DFT results

Hg3Rb2S4 in Ibam, #72, self-localized electron by r²SCAN+rVV10 -> self-trapping energy EST 0.01 eV, energy level below the conduction band minimum 1.25 eV, lattice distortion energy 1.24 eV
Bi2TeS2 in R3m, F on Te's site, in the growth that favours it most by r²SCAN+rVV10 with HSE06 band edges -> defect formation energy ΔHD,q (q = +1, EF = EV) -0.18 eV, defect formation energy ΔHD,q (q = 0, EF = EV) 0.98 eV, defect formation energy ΔHD,q (q = -1, EF = EV) 2.35 eV